Simulation summary

We ran N12-SX on SnPSe (space group Pnna, No. 52) and found that its theoretical minimum direct band gap is 2.167 eV.
When C12H18Cd2Cl4N6Se2 (space group P-1, No. 2) is calculated with vdW-DF3-opt2 (remark: doubtful), the effective mass of electrons is 2.88 m_0.
We ran r2SCAN on Ca2CuO3 (space group Immm) and found that its average DOS within approximately ±0.2 eV of the Fermi level is 0.115 states/eV per atom.
We ran optB88-vdW on In4Hf3PbTe4 (space group Pm) (remark: doubtful: it includes the strain energy of another functional's geometry) and found that its E_form is 0.02 eV atom⁻¹.
We ran r2SCAN on MgZnS2 (space group R3m) and found that its V/N is 21.1 A^3/atom.
When CaPdPO6 (space group P312, No. 149) ((0001) biaxial strain, ε = -3.6%) is calculated with r2SCAN, the V/N is 11.0 A^3/atom.
We ran PBEsol on CdMg3Zn4Se8 (space group P3m1, No. 156) and found that its theoretical minimum direct band gap is 1.156 eV.
We ran PET-OMat-S (machine-learned potential) on Ru4Pt3 (space group Imm2, No. 44) and found that its polycrystalline shear modulus in the Voigt-Reuss-Hill approximation is 142.9 GPa, its VRH-averaged elastic modulus E is 364.2 GPa, its Poisson's ratio (Hill) is 0.274, its speed of sound (longitudinal, polycrystalline) is 5.334 km s⁻¹, its transverse sound velocity vt of the polycrystalline aggregate is 2.974 km s⁻¹ and its Debye temperature (elastic) is 404.1 K.
We ran PBEsol on SrHfO3 (space group P4mm, No. 99) and found that its V/N is 13.8 A^3/atom.
We ran HSE06+D3 on Cu3Al2GaSe6 (space group C2, No. 5) and found that its crystal density is 5.073 g/cm³, its mean nearest-neighbour (NN) spacing is 2.457 angstrom, its length of lattice vector a is 12.62 angstrom, its b-axis length is 5.502 angstrom, its c-axis lattice parameter is 7.908 angstrom and its lattice parameter β (conventional cell) is 110.0 deg.
We ran PBEsol on ZrMnIr (space group Imma, No. 74) and found that its V/N is 15.4 A^3/atom.
When CdHgZn2S4 (space group Ama2, No. 40) is calculated with N12 (remark: doubtful: it includes the strain energy of another functional's geometry), the E_form is -0.52 eV atom⁻¹.
When NaSr2Fe2N3 (space group C2/c, No. 15) is calculated with HSE06, the net spin moment is 0.00 μ_B/atom.
We ran PBEsol on Ta2WSi2C5 (space group P3m1, No. 156) and found that its E_form is 0.16 eV atom⁻¹.
When K4Li2AlGaP4 (space group I222, No. 23) (at 8 GPa) is calculated with HSE06, the length of lattice vector a is 5.815 angstrom, the b-axis length is 5.797 angstrom, the c-axis lattice parameter is 13.88 angstrom, the crystal density is 2.775 g/cm³, the mean nearest-neighbour (NN) spacing is 2.636 angstrom and the distance from gallium to the closest atom in its first coordination shell is 2.376 angstrom.
When Pb4S2SeTe (space group R3m) (R3m order with 10% unlike pairs) is calculated with PBEsol (remark: doubtful: the gap is so narrow that the bands may be inverted), the effective mass of electrons is 0.14 m_0.